DFT results

MoS2 in P63/mmc (2H polytype, in tension along [0001], other stresses relaxed) was studied in r²SCAN+rVV10, where its gap between the layers (at 10% tensile strain) equals 3.714 Å, its gap between the layers (at 11.3% tensile strain) equals 3.795 Å, its gap between the layers (at 11.9% tensile strain) equals 3.832 Å, its gap between the layers (at 12.5% tensile strain) equals 3.869 Å, its gap between the layers (at 13.1% tensile strain) equals 3.908 Å and its gap between the layers (at 13.8% tensile strain) equals 3.947 Å.